Calculated properties

[r²SCAN] CoSnS (P2_1/c): Vzz at the S nucleus = 4.75 ×10²¹ V/m², S quadrupolar asymmetry parameter ηQ = 0.32, size of the S NMR quadrupolar coupling CQ = 7.97 MHz, highest nuclear quadrupole resonance frequency of sulfur = 4.05 MHz
[r²SCAN] Pd2PtCu6 (C2/m) (remark: metallic, and in good metals electrons carry most of the heat): B/G ratio = 3.43, longitudinal wave velocity = 4.66 km/s, transverse sound velocity = 2.14 km/s, average acoustic velocity = 2.41 km/s, θD = 307 K, minimal lattice thermal conductivity (k_min) = 0.91 W/(m·K)
[r2SCAN+rVV10] Rb3Cu3As2 (R-3m): elastic modulus c11 = 42.3 GPa, elastic modulus c12 = 14.8 GPa, elastic modulus c13 = 20.3 GPa, elastic modulus c33 = 50.8 GPa, elastic modulus c44 = 14.0 GPa, elastic modulus c14 = -8.9 GPa
[r²SCAN] NbRuGe (Pnma): average Nb Bader charge = 1.23 e, average Ru Bader charge = -0.75 e, average Ge Bader charge = -0.48 e
[r2SCAN+U] TlMnNpCl6 (P-31c): distance between the nearest manganese and chlorine atoms = 2.56 Å, distance between the nearest neptunium and chlorine atoms = 2.76 Å, distance between the nearest thallium and chlorine atoms = 3.21 Å
[r2SCAN+rVV10] TiSn2Se6 (C2/m): density-of-states mass md* for holes = 1.0 m_0, effective valence band density of states (300 K) = 2.5e+19 per cm³, energy separation between the two highest valence bands = 0.04 eV
[r²SCAN] Pd3Pt6Ag (P-3m1) (remark: metallic, and in good metals electrons carry most of the heat): B/G ratio = 3.89, longitudinal wave velocity = 4.11 km/s, transverse sound velocity = 1.80 km/s, average acoustic velocity = 2.03 km/s, θD = 243 K, minimal lattice thermal conductivity (k_min) = 0.69 W/(m·K)
[HSE] Tl3Pu2Br8 (C2/m): computed band gap = 0.00 eV
[r2SCAN+rVV10] CsHIF (Cm): mean atoms-in-molecules (AIM) basin volume for Cs = 38.9 Å3, mean atoms-in-molecules (AIM) basin volume for H = 1.9 Å3, mean atoms-in-molecules (AIM) basin volume for I = 58.9 Å3, mean atoms-in-molecules (AIM) basin volume for F = 18.9 Å3
[r²SCAN] Ba4(HF2)(PF6)3F4 (P-1): me* (9° from [1−11]) = 0.57 m_0, me* (13° from [110]) = 0.67 m_0, electron effective mass at 29° from the normal to the bc plane = 0.70 m_0
[r²SCAN] Zr5VFe4 (P4/mmm): distance between the nearest zirconium and iron atoms = 2.74 Å, distance between the nearest zirconium and vanadium atoms = 2.90 Å
[r²SCAN] Nb3V8Sb (P3m1): niobium 4d occupation number per atom = 4.4, occupied Nb 4d band center relative to the Fermi level = -1.71 eV, vanadium 3d occupation number per atom = 4.0, occupied V 3d band center relative to the Fermi level = -1.42 eV, antimony 5s occupation number per atom = 1.5, occupied Sb 5s band center relative to the Fermi level = -10.82 eV
[r²SCAN] HfZrTiNi2Pd2As4 (Pm): shear modulus of elasticity = 61.4 GPa, E-modulus = 161 GPa, Poisson ratio = 0.31, ρ_calc = 8.62 g cm⁻³, hydrostatic bulk modulus = 141 GPa, A^U = 0.20
[r²SCAN] Co4ZnGa11 (P2/m): elastic modulus c46 = 0.6 GPa
[r2SCAN+rVV10] CsLiReBr6 (P-31c): formation energy = -1.07 eV per atom
[r²SCAN] VFe9Al2 (P4/mmm): size of the Al NMR quadrupolar coupling CQ = 0.605 MHz, highest nuclear quadrupole resonance frequency of aluminum = 0.182 MHz